PBEsol run on Ta5Rh in P4/mmm, #123, +2% biaxial strain in the (001) plane, other dimensions held (remark: without LO-TO splitting) finished: highest zone-center phonon = 177 cm⁻¹
r²SCAN+rVV10 run on La2MnO4 in I4/mmm, #139, at 16 GPa finished: largest spin moment on one atom = 2.764 μB